Simulation summary

- Si–N bond scission in SiF₃-NHSi(CH₃)₃, a molecular model of SiCN, via acidic hydrolysis with H₃O⁺ in water, 3 further explicit waters, etchant at 1 mol/L, associative path: r2SCAN-D4/SMD//B3LYP-D4 (remark: this method missed its lab check; the change with temperature is unreliable; probably too high, as the hydronium must stay beside the bond; ωB97M-V's Si-N barriers are far below those from measured etch rates) log10 k (Eyring, per bond, k in s⁻¹, 80 °C, 1 M etchant) 4.0, log10 k (Eyring, per bond, k in s⁻¹, 160 °C, 1 M etchant) 3.7
- aqueous-phase Si–Br bond breaking by F⁻ attack on a Si(SiH₃)₃–Br cluster representing silicon after halogen etching, no further explicit waters, etchant at 1 mol/L, direct path with no adduct: PBE0-D3(BJ)/SMD//B3LYP-D4 (remark: this method missed its lab check; the change with temperature is unreliable; rough, as its top isn't a saddle; with so few waters the barrier may be far off) log10 k (Eyring, per bond, k in s⁻¹, 80 °C, 1 M etchant) 8.8
- aqueous cleavage of the Al-O bond of [Al(OH)3-OSi(OH)3]⁻ (a cluster model of a silicate of Al) by H2O2 (keeping its O-O bond), 3 further explicit waters, etchant at 1 mol/L, a path on which the metal first binds the new group: PBE0-D3(BJ)/SMD//B3LYP-D4 (remark: this method missed its lab check; the change with temperature is unreliable; the metal has fewer neighbors than in many solids, so may react far more easily than its film; the metal may hold too few waters; ωB97M-V's barriers on metals are below measured ones; forms with a further bridge, which can be much lower, were left out) log10 k (Eyring, per bond, k in s⁻¹, 80 °C, 1 M etchant) 1.8
- Al–N bond cleavage in Al(OH)₂(H₂O)-NH₂ (a cluster model of AlN) by HBr in aqueous solution, 3 further explicit waters, etchant at 1 mol/L, its parts already together, a path on which the metal first binds the new group: r2SCAN-D4/SMD//B3LYP-D4 (remark: this method missed its lab check; the change with temperature is unreliable; the metal has fewer neighbors than in many solids, so may react far more easily than its film; the metal may hold too few waters; ωB97M-V's barriers on metals are below measured ones) log10(k_Eyring/s⁻¹) per bond at 80 °C with 1 mol/L pre-associated etchant 4.1
- Si–N bond cleavage by F⁻ in the silicon nitride cluster model SiF₃-NHSiH₃ in aqueous solution, 4 further explicit waters, etchant at 1 mol/L, associative path: PBE0-D3(BJ)/SMD//B3LYP-D4 (remark: this method missed its lab check; the change with temperature is unreliable; ωB97M-V's Si-N barriers are far below those from measured etch rates) log10 k (Eyring, per bond, k in s⁻¹, 80 °C, 1 M etchant) 6.6
- the aqueous cleavage of the Si-Si bond of Si(NH2)3-SiH3 (a cluster model of silicon-rich nitride) by water, 3 further explicit waters, in pure water, associative path: DLPNO-CCSD(T)/CBS//B3LYP-D4 plus ωB97M-V/SMD solvation (remark: this method missed its lab check; the change with temperature is unreliable) per-bond log10 TST rate (rate in s⁻¹) in water alone at T = 80 °C -0.6, per-bond log10 TST rate (rate in s⁻¹) in water alone at T = 160 °C 0.3
- the aqueous cleavage of the Ge-Si bond of GeH2(SiH3)-SiH3 (a cluster model of SiGe) by OH⁻, no further explicit waters, etchant at 1 mol/L, direct path with no adduct: ωB97M-V/C-PCM//B3LYP-D4 (remark: this method missed its lab check; the change with temperature is unreliable; with so few waters the barrier may be far off; ωB97M-V's barriers for Ge and SiGe are far above those from measured etch rates) log10 k (Eyring, per bond, k in s⁻¹, 80 °C, 1 M etchant) 4.1
- the aqueous oxidation of the Ge-H bond of GeH2(SiH3)-H (a cluster model of SiGe) by H2O2 with HCl, 3 further explicit waters, etchant at 1 mol/L, its parts already together, one-step oxidation: LC-ωPBE-D3(BJ)/SMD//B3LYP-D4 (remark: this method missed its lab check; the change with temperature is unreliable; B3LYP-D4 and ωB97M-V disagree, so the saddle may be misplaced; ωB97M-V's barriers for Ge and SiGe are far above those from measured etch rates) log10(k_Eyring/s⁻¹) per bond at 80 °C with 1 mol/L pre-associated etchant -10.5